Simulation summary

the reaction SiBr2I* → SiBrI* + Br* on Si-terminated C54-TiSi2(111) was studied in r2SCAN+rVV10//rev-vdW-DF2 (remark: the same calculation in rev-vdW-DF2 missed its lab check), where its barrier height from the adsorbed reactant to the transition state equals 0.18 eV.

Within optB88-vdW//rev-vdW-DF2, CCHCHC(C)CHC* → CCHCHCCHC* + C* on Ru(0001) (remark: the same calculation in rev-vdW-DF2 missed its lab check) is found to have a barrier height from the adsorbed reactant to the transition state of 0.90 eV.

Within rev-vdW-DF2, Si<sub>2</sub>H<sub>6</sub>(a) → 2 SiH<sub>3</sub>(a) over Mo(111) (remark: this method missed its lab check; it probably has a faster way to split) is found to have a barrier height from the adsorbed reactant to the transition state of 0.02 eV and an apparent activation energy relative to the gas-phase reactant of -2.00 eV.

Within r2SCAN+rVV10//rev-vdW-DF2, the reaction AlH(iPr-amd)* → Al(iPr-amd)* + H* on Al/Co-terminated CoAl(110) (iPr-amd: N,N'-diisopropylacetamidinate) (remark: the same calculation in rev-vdW-DF2 missed its lab check; the program warned about an electronic state; the slab's lower magnetic state isn't used) is found to have a barrier height from the adsorbed reactant to the transition state of 0.06 eV.